When H_i defect in amorphous In-Si-Zn oxide, cation ratio In:Si:Zn = 3:1:2 (defect charge -1, three Zn–H bonds of 1.56, 1.86 and 1.98 Å, nearest O at 2.28 Å from H) is calculated with DFT (r2SCAN) (remark: a learned potential made the glass; this method's wavenumbers just missed their lab check), the highest H vibrational frequency in the harmonic approximation is 1808 cm-1 and the net charge on H by Bader partitioning is -0.39 e.
We ran r²SCAN ΔSCF on r²SCAN+rVV10 geometries on an O atom (in C8H24N4O3Ta; bonded to C, O and Ta) of the adsorbed product of the step O-Ta(NMe2)4* + O3 → O-Ta(NMe2)3(NMeCH2-OOOH)* (earlier: Ta(NMe2)5 binds at O-H and loses NMe2 as HNMe2) on low-cristobalite SiO2 (101) facet terminated by single silanols at 4.9/nm² (coverage 0.61 × 10¹⁴ cm⁻²) (remark: not checked against measurements; the product may have lower forms; less sure, as electrons probably drifted into a level that the hole pulls down) and found that its O 1s core-level shift with respect to O bound to another O in gaseous O3 is -2.97 eV and its ΔBE_final-state(O 1s) relative to O bonded to O in O3(g) is -2.30 eV.
We ran RPBE on substitutional Ru on the Co site at the CSL interface of B20-type CoSi(001) against O-terminated α-quartz SiO2(0001) (area per solute 1.54 nm², supercell with 8:7 surface cells, rotation angle 0°, in-plane strains in SiO2 of 2.9% and 1.8%) (remark: not checked against measurements; an idealized interface, with no sites tried inside the SiO2; the partner has distorted; the host has moments that may be an artifact; the interface was relaxed in a higher electronic state) and found that its impurity segregation energy at the most favourable site with respect to a substitutional lattice site in bulk CoSi (negative = exothermic) is -0.51 eV.
We ran r²SCAN+rVV10 on the reaction AsH3(g) → AsH2* + H* (dissociative adsorption; AsH2 goes to the Al rest atom and H to the Al adatom) at an adatom and the nearest rest atom (bare Al and bare Al) on 2×2 Al-adatom reconstruction of clean AlN(0001) (computational cell spanning 1.00 nm^2) (remark: not checked against measurements) and found that its E_ads before reaction (negative = bound) is -1.16 eV and its ΔE from the isolated reactants to the product at the lowest-energy site found is -1.88 eV.
We ran harmonic transition-state theory on r²SCAN+rVV10//rev-vdW-DF2 on (CH3)2NNH2(ads) → N(CH3)2(ads) + NH2(ads) on EtCp-precovered Ir(111) (1.9 (EtCp) per nm²) (periodic surface cell of 1.61 square nanometres) (remark: the same calculation in rev-vdW-DF2 missed its lab check on clean surfaces' barriers; any barrier to entering the layer is left out; may be too fast, as any rise to the separated fragments isn't counted) and found that its log10 γ (reaction probability per gas-phase collision with the surface, no blocking by the layer, 300 °C) is 0.0.
When gaseous InMe3 (name: trimethylindium (TMIn)) is calculated with binary-encounter-Bethe (BEB) theory on G0W0 levels//ωB97X-D3(BJ) (remark: this method missed its lab check), the maximum total EI cross section is 14.7 Å².
We ran hybrid DFT (HSE06) on a substitutional C atom adjacent to a substitutional Te atom in Si (lowest-energy structure taken separately for each charge) and found that its relaxation volume in charge state 0 is -7.6 Å3, its slope of the defect formation energy versus biaxial strain in the (001) plane (tensile positive) for charge state 0 is 58 meV/%, its lowest slope of formation energy vs. tensile strain among defect orientations, uniaxial stress along [110], charge 0 is -42 meV/% and its maximum ∂E_form/∂ε over orientations, uniaxial tension along [110] with lateral relaxation, charge state 0 is 97 meV/%.
We ran HSE06 ΔSCF on r²SCAN+rVV10 geometries on a surface As atom (bonded to 3 Ga, and to Si of the adsorbate; 0.3 Å below the adsorbate-free surface's top heavy atom) beside the adsorbed product of the step SiH3(NiPr2) → SiH3* + NiPr2* on clean GaAs(110) (coverage 0.74 × 10¹⁴ cm⁻²) (remark: its lab check passed, but had no case like this; the product may have lower forms) and found that its As 3d5/2 binding energy shift relative to the substrate peak is 0.34 eV.
We ran PBEsol on HSE06 geometries on a C-on-B substitution adjacent to a C-on-B substitution in cubic BN (charge -1, spin 1/2, about C1 symmetry, nucleus: B with 4 N at 1.53 to 1.56 Å, 2.5 Å from the atom with the most spin) (remark: this charge is never the stable one) and found that its ¹¹B Fermi contact term A_iso is 17.4 MHz, its b(¹¹B) (A∥ = a + 2b) is 1.61 MHz and its atomic spin population (Voronoi partitioning) is 0.013 electrons.
When O-vacancy defect in a-In-Ga-Zn-O of metal composition In:Ga:Zn = 3:2:1 (atomic) (N = 174 atoms, sample 6) is calculated with DD-PBE0 (remark: a learned potential made the glass; not checked against measurements; corrected for the glass's own relaxation), the minimax barrier for long-range diffusion starting at the lowest-energy site, charge state +2 is 1.81 eV.
When interstitial F in cubic CaF2 (net spin moment: 0 μB for charge +1, 1 μB for charge 0) is calculated with r²SCAN + one-dimensional multiphonon theory with HSE06 coupling (remark: the spin is unsure; may be a broken-symmetry spin state; one vibration describes it poorly; the carrier changes its orbital on the way; one charge would lose its carrier to a band; such values missed their lab check badly, and real capture can be far faster), the hole-capture cross section of the 0 charge state at 300 K, direct multiphonon process is 2.6e-19 cm².
When an Ir-on-Zr substitution in m-ZrO2 (charge 0, spin 1/2, about C1 symmetry, nucleus: O with 1 Ir at 1.94 Å and 2 Zr at 2.07 to 2.19 Å, 1.94 Å from the atom with the most spin) is calculated with hybrid DFT (HSE06), the ¹⁷O hyperfine coupling (Axx + Ayy + Azz)/3 is -9.16 MHz, the axial component of the ¹⁷O hyperfine tensor, (A∥ − A_iso)/2 is -15.4 MHz, the ¹⁷O NQCC is -5.36 MHz, the asymmetry of the EFG tensor is 0.69, the atomic spin population (Voronoi partitioning) is 0.087 electrons and the PAW-sphere s spin population of the atom is 0.001 electrons.
When a B-on-Ga substitution in GaInZnO4 [R3m, No. 160] (ordered structure, charge state +2, off-center B, free-carrier scattering neglected, defect concentration 1 × 10²⁰ cm⁻³) is calculated with r²SCAN + T-matrix and Boltzmann transport (remark: this method missed its lab check on dopants that give free carriers; the defect's scattering is probably a little low; the real, disordered material conducts heat much less well), the average phonon-defect scattering rate at 0.5 THz due to force-constant changes only is 0.084 ns⁻¹ and the average phonon-defect scattering rate at 2 THz due to force-constant changes only is 51 ns⁻¹.
We ran HSE06 on r²SCAN geometries on an In atom (bonded to 5 O and 1 H; to 5 O without the defect; 1.89 Å from the defect) at interstitial H (charge -1; as H on metal; nearest metals Zn at 1.6 Å, In at 1.9 Å, Zn at 2.4 Å, Zn at 2.5 Å and Ga at 2.9 Å) in amorphous In-Ga-Zn oxide (In:Ga:Zn = 2:1:3) (remark: such values missed their lab check, which had only other elements; a learned potential made the glass; usually not the lowest form at this charge) and found that its ¹¹⁵In quadrupole coupling C_Q (eQV_zz/h) is -191 MHz.
When K-doped tetragonal (P42/nmc) ZrO2 with K on 6.25% of cation sites and compensating vacancies on 4.69% of O sites (zero external stress, random alloy modelled by one Zr30K2O61 SQS) is calculated with DFT (LDA) (remark: not checked against measurements; the tetragonal cell is distorted, and is tetragonal only on average; nearer to cubic than to tetragonal), the shortest cell edge in the pseudocubic setting is 5.077 Å, the intermediate pseudocubic lattice parameter is 5.079 Å and the length of the longest pseudocubic cell edge is 5.103 Å.
When a Fe-on-Ga substitution adjacent to a Mg-on-Ga substitution in β-Ga2O3 [C2/m, No. 12] (charge -1, spin 5/2, on the Ga site with 6 O at a mean 2.00 Å and the Ga site with 6 O at a mean 2.00 Å, about C1 symmetry, nucleus: O with 3 Ga at 1.85 to 2.09 Å and 1 Fe at 2.07 Å, 2.07 Å from the atom with the most spin) is calculated with r²SCAN on HSE06 geometries, the ¹⁷O NQCC is -2.74 MHz and the atomic spin population (Voronoi partitioning) is 0.091 electrons.